First-principles data

[r²SCAN] Cd2 Mg1 S1 Se2 [Immm], (1 0 0)-oriented surface, t_film = 7.8 Å: electron affinity χ = 4.59 eV
[HSE06] Cu1 Ge2 O7 Sr2 [P-421m], (1 0 0)-oriented surface, t_film = 4.1 Å: electron affinity χ = 2.81 eV